Computed values

With DFT-PBE, we obtain for TaSe2 in P6_3/mmc (remark: doubtful) a density of electronic states g(E) within roughly 0.4 eV on either side of the Fermi level of 0.642 states/eV per atom.
With DFT-PBEsol, we obtain for Pd2La3 in R-3 a density of electronic states g(E) within roughly 0.4 eV on either side of the Fermi level of 1.044 states/eV per atom.
Calculations on a neutral Bi vacancy (next to 3 Bi and 3 S) in Bi4SeS in P-3m1 (36-atom cell) with vdW-DF2 yield a density of electronic states g(E) within roughly 0.4 eV on either side of the Fermi level of 0.414 states/eV per atom.
Calculations on a Nb_Mo center in MoSiC2 in P3m1 (11.1% Nb-doped) with DFT-PBE yield a density of electronic states g(E) within roughly 0.4 eV on either side of the Fermi level of 0.327 states/eV per atom.
Calculations on a Ga_Al center in AlNaSi in P4/nmm (1 out of 8) with TPSS yield a density of electronic states g(E) within roughly 0.4 eV on either side of the Fermi level of 0.151 states/eV per atom.
With r2SCAN+D3(BJ), we obtain for Sb substituting for Se (site 2 of 3) in SnPt2Se6 in P-3m1 (16.7% Sb) a density of electronic states g(E) within roughly 0.4 eV on either side of the Fermi level of 0.234 states/eV per atom.
Calculations on a neutral W_Ta center in WTaN2 in P3m1 ((0001)-oriented, in-plane biaxial strain of -1.2%, supercell size 36 atoms) with revTPSS yield a density of electronic states g(E) within roughly 0.4 eV on either side of the Fermi level of 0.397 states/eV per atom.
With DFT-PBE, we obtain for ordered Hf0.5Zr0.5Al3 in Cmcm (remark: doubtful: it relaxed to a cell whose proportions differ from the given one's by over 8%) a density of electronic states g(E) within roughly 0.4 eV on either side of the Fermi level of 0.263 states/eV per atom and a ΔE_mix vs. I4/mmm ZrAl3 and I4/mmm HfAl3 of 0.135 meV per atom.
With DFT (LDA), we obtain for WMo2ReS8 in Pmm2 a density of electronic states g(E) within roughly 0.4 eV on either side of the Fermi level of 0.245 states/eV per atom.
With DFT-PBEsol, we obtain for a neutral V_Si center (next to 4 Co) in Co3NiSi8 in Cmmm (supercell of 24 atoms) a density of electronic states g(E) within roughly 0.4 eV on either side of the Fermi level of 0.355 states/eV per atom.
With r2SCAN+rVV10, we obtain for PbCd3S2Se2 in I4/mmm a density of electronic states g(E) within roughly 0.4 eV on either side of the Fermi level of 0.078 states/eV per atom.
Calculations on cementite-type Pd3P with DFT-r2SCAN yield a density of electronic states g(E) within roughly 0.4 eV on either side of the Fermi level of 0.349 states/eV per atom.
Calculations on CSi5 in C2/m with GFN1-xTB (tight binding) yield a density of electronic states g(E) within roughly 0.4 eV on either side of the Fermi level of 0.148 states/eV per atom.
With DFT-PBEsol, we obtain for a neutral V_Mo center in MoW2 in P-3m1 (supercell of 27 atoms) a density of electronic states g(E) within roughly 0.4 eV on either side of the Fermi level of 0.544 states/eV per atom.
Calculations on AgZn in C2/m with DFT-PBEsol yield a density of electronic states g(E) within roughly 0.4 eV on either side of the Fermi level of 0.243 states/eV per atom, a direction-averaged ωp of 8.653 eV and an orientationally averaged ρλ figure of merit of 8.922 10⁻¹⁶ Ω m².
With r2SCAN+rVV10, we obtain for Os2ThB2 in Fddd a density of electronic states g(E) within roughly 0.4 eV on either side of the Fermi level of 0.307 states/eV per atom.